{"compound": "3C-SiC", "system": "Er_{Si}, neutral, 1 unpaired electron", "method": "r2SCAN meta-GGA", "on-site force constant of Er (softest direction) [eV/Å²]": 19.3, "on-site force constant of Er (intermediate direction) [eV/Å²]": 19.3, "on-site force constant of Er (stiffest direction) [eV/Å²]": 23.7}